DFT results

Crystal	System	Method	Remark	Energy of the initial state relative to the neutral site alone and HF in the gas [eV]	Energy of the transition state relative to the neutral site alone and HF in the gas [eV]	Energy of the final state relative to the neutral site alone and HF in the gas [eV]
vacant O site near the interface of SiO2 on 4H-SiC (0001) and (000-1)	3.5 Å into the amorphous SiO2 from interface 1, the Si face, (0001), of 4H-SiC against SiO2, total charge 0, reaction: Si-Si + HF → Si-F + H-Si	HISS	one path at one site in one model; only one step of a longer route, starting from an intermediate; not checked against measurements	0.37	1.23	-2.52
a regular Si-O bond near the interface of Al2O3 on Si(001)	0.0 Å into the Si from interface 1, the upper (001) face of Si against Al2O3, total charge 0, reaction: Si-O + HF → Si-F + H-O	r2SCAN	one path at one site in one model; not checked against measurements	-0.58	1.74	0.77